Simulation summary

| formula | symmetry | functional | result |
|---|---|---|---|
| Li2MnHf2Se6 | C2/m | r²SCAN+SOC | orbital moments (spins along [0.85 −0.08 1], Mn) 0.014 μB; orbital moments (spins along [0.31 1 0.13], Mn) 0.012 μB |
| Ba$_2$MnSbO$_6$ | No. 139 | r²SCAN+SOC | orbital moments (spins along c, Mn) -0.025 μB; orbital moments (spins along a, Mn) -0.004 μB |
| VFe$_6$Al | No. 123 | r²SCAN+SOC | orbital moments (spins along c, Al) -0.002 μB; orbital moments (spins along a, Al) -0.002 μB |
| Ni$_2$Pd$_3$Pt$_2$ | No. 12 | r²SCAN+SOC | orbital moments (spins along [0.10 0 1], Ni) 0.041 μB; orbital moments (spins along [0.10 0 1], Pt) 0.136 μB; orbital moments (spins along b, Ni) 0.041 μB |
| FePd$_2$Te$_2$ | No. 72 | r²SCAN+SOC | orbital moments (spins along a, Te) 0.007 μB; orbital moments (spins along c, Te) 0.020 μB |
| Gd(OH)$_2$Cl | No. 11 | r²SCAN+SOC | orbital moments (spins along [1 0.03 0.08], Gd) 0.014 μB; orbital moments (spins along [0.30 0.67 1], Gd) 0.014 μB |
| TiCoIn | Cmcm | r²SCAN+SOC | orbital moments (spins along a, Co) 0.033 μB |
| La$_3$MnGaS$_7$ | No. 173 | r²SCAN+SOC | orbital moments (spins along c, Mn) 0.007 μB; orbital moments (spins along a, Mn) 0.007 μB |
| Mn$_3$GeC | No. 140 | r²SCAN+SOC | orbital moments (spins along c, Ge) 0.003 μB; orbital moments (spins along a, Ge) -0.001 μB |
| TaCoNi$_2$ | No. 139 | r²SCAN+SOC | orbital moments (spins along c, Ta) 0.005 μB; orbital moments (spins along [1 −1 0], Ta) 0.000 μB |
| Rh2CrSn | I4/mmm | r²SCAN+SOC | orbital moments (spins along c, Cr) 0.004 μB; orbital moments (spins along a, Cr) 0.016 μB |
| BaFeAgP | No. 129 | r²SCAN+SOC | orbital moments (spins along [1 −1 0], Fe) 0.064 μB; orbital moments (spins along [110], Fe) 0.062 μB |